First-principles data

compound	system	theory	remark	axial ¹⁸⁷Re hyperfine coupling b (A∥ = a + 2b) [MHz]
monoclinic gallia	point defect Re$_{Ga}$, charge +3, spin 1/2, on the Ga site with 6 O at a mean 2.00 Å, about Cs symmetry, nucleus: Re with 6 O at 1.86 to 2.02 Å, part of the defect and with the most spin	DFT-HSE06	transition-metal guests' couplings missed their lab check; the orbital term is left out, and may be large	-242